* lithium pertechnetate (Cmcm): mTASK CBM effective mass 2.32 m_e
* tungsten diselenide (P-6m2): DFT-LDA CBM effective mass 0.47 m_e
* corundum-type Mg4Ta2O9 (P-3c1), -0.75% biaxial strain in the (0001) plane: r²SCAN CBM effective mass 1.41 m_e
* GaAlN2 (Cm), +1.5% biaxial strain in the (100) plane: GLLB-SC CBM effective mass 0.25 m_e